DFT results

| Crystal | Symmetry | Theory | Remark | Energy of mixing ΔE_mix (reference states: In₄AuSb₅ and In₄AuAs₅, both in space group Imm2) [meV per atom] |
|---|---|---|---|---|
| In4AuSb4As | Imm2 | LDA | doubtful: it includes the strain energy of another functional's geometry | 15.62 |
| orthorhombic As4 Au1 In4 Sb1 | Imm2, orthorhombic | PBEsol | doubtful | -15.70 |
| In4AuSb2As3 | Imm2 | LDA | doubtful: it includes the strain energy of another functional's geometry | 2.095 |